DFT results

| crystal | symmetry | system | method | remark | substitutional energy [eV] |
|---|---|---|---|---|---|
| rhombohedral ScCuOS | R-3m | Cl at the O position (Cl_O), substituted fraction x = 1/8 | SevenNet-0 (machine-learned potential) | - | 3.62 |
| orthorhombic Cu3PSe4 | Pmn21 | Te at the Cu position (Te_Cu) (site 2 of 2), substituted fraction x = 1/12 | DFT-LDA | doubtful: it includes the strain energy of another functional's geometry | 1.70 |
| monoclinic In3Ga3P2Sb4 | Cm | Pb at the In position (Pb_In) (site 1 of 3), substituted fraction x = 1/9 | PET-OMAD-S (machine-learned potential) | - | 0.66 |
| tetragonal MgGa2Te4 | I-4 | Ca at the Mg position (Ca_Mg), substituted fraction x = 1/5 | PET-OMat-S (machine-learned potential) | - | -0.86 |
| hexagonal NbSe2 | P-6m2 | La at the Nb position (La_Nb) (site 1 of 3), substituted fraction x = 1/12 | OFR2 | doubtful: it includes the strain energy of another functional's geometry | 0.19 |
| Ca3Ag2Zn2P4 | P-3m1 | Na substituting for Ca (next to 3 Ag, 6 P and 3 Zn), 1 in 9 | PET-MAD-S 1.6 (machine-learned potential) | - | 1.53 |
| rhombohedral In2Ga4P5As | R3 | S at the P position (S_P) (next to 4 Ga), substituted fraction x = 1/10 | r2SCAN meta-GGA | - | 0.70 |
| cubic Sc2O3 | Ia-3 | Lu substituting for Sc (site 1 of 2), 1 in 16 | HSE06 hybrid DFT | - | 0.36 |
| τ4-FeAl3Si2 | Pbcn | Mn at the Fe position (Mn_Fe), substituted fraction x = 1/4 | SevenNet-0 (machine-learned potential) | - | 0.38 |
| Al2Ti2GeO9 | C2/m | N substituting for O (site 1 of 7), 1 in 18 | SevenNet-l3i5 (machine-learned potential) | - | 4.45 |
| tetragonal Ta3Mo2Rh | P4/mmm | Fe at the Mo position (Fe_Mo), substituted fraction x = 1/8 | GGA-PBEsol | - | 0.27 |
| Zr4NiC3 | P63/mmc | P substituting for C (site 1 of 2), 1 in 18 | PET-MAD-S 1.6 (machine-learned potential) | - | -0.14 |
| tetragonal InBi | P4/nmm | Zr at the In position (Zr_In), substituted fraction x = 1/16 | PET-OMat-S (machine-learned potential) | - | 0.17 |
| tetragonal AgCu2AlS4 | I-42m | Ni at the Al position (Ni_Al), substituted fraction x = 1/4 | GGA-PBEsol | - | 1.95 |
| L12 Pt3In | Pm-3m | Cu at the Pt position (Cu_Pt), substituted fraction x = 1/24 | SevenNet-l3i5 (machine-learned potential) | - | 0.12 |
| MgC2 | P42/mnm | Ge substituting for Mg, 1 in 16 | PET-OMat-S (machine-learned potential) | - | 3.80 |